| Compound | Symmetry | System | Method | Result | expt. |
|---|---|---|---|---|---|
| silicon monosulfide | Cmc2_1 | - | r²SCAN+D4 | D_calc 2.24 g/cc; energy relative to competing phases 76 meV atom⁻¹ | SiS (phase not stated): density = 1.85 g/cm³ |
| TaMo2O6 | P42/mnm | no spin | HSE06 | D_calc 7.67 g/cc | - |
| Ta5GaGe2 | I4/mcm | - | r2SCAN | D_calc 14.10 g/cc; energy relative to competing phases 24 meV atom⁻¹; cohesion energy 6.69 eV/atom; DOS at the Fermi level 0.63 per eV per atom | - |
| Ba2CdSe3 | Pnma | - | PBEsol | D_calc 5.72 g/cc; energy relative to competing phases -30 meV atom⁻¹ | - |
| Ba3O | Cmme | - | r2SCAN | D_calc 3.20 g/cc; energy relative to competing phases 19 meV atom⁻¹; cohesion energy 3.61 eV/atom; DOS at the Fermi level 0.82 per eV per atom | - |
| ThNi3Si2 | Imma | - | r2SCAN | D_calc 8.89 g/cc; energy relative to competing phases 123 meV atom⁻¹; cohesion energy 5.51 eV/atom; DOS at the Fermi level 0.62 per eV per atom | - |
| Sc4SbS3 | R-3m | - | r2SCAN | D_calc 4.26 g/cc; energy relative to competing phases 55 meV atom⁻¹; cohesion energy 5.26 eV/atom; DOS at the Fermi level 0.49 per eV per atom | - |
| V5O12 | P2_1/c | - | r²SCAN+U | D_calc 2.97 g/cc; energy relative to competing phases 26 meV atom⁻¹ | - |
| NaBa5Ir4O18 | P1 | - | r2SCAN | D_calc 7.21 g/cc; energy relative to competing phases 28 meV atom⁻¹; cohesion energy 4.99 eV/atom | - |
| Rb2HgTe2 | Ibam | - | optB86b-vdW | D_calc 5.05 g/cc; energy relative to competing phases -31 meV atom⁻¹ | - |
| ScHfSb | I4/mmm | - | r2SCAN | D_calc 8.42 g/cc; energy relative to competing phases 33 meV atom⁻¹; cohesion energy 5.05 eV/atom; DOS at the Fermi level 0.92 per eV per atom | - |
| LiIrAl2 | Fm-3m | - | r2SCAN | D_calc 7.78 g/cc; energy relative to competing phases -30 meV atom⁻¹; cohesion energy 4.75 eV/atom; DOS at the Fermi level 0.37 per eV per atom | - |